PBEsol run on Ba2WTiO6 in #225 finished: softest optical mode frequency at q = 0 (negative if unstable) = 124.5 cm-1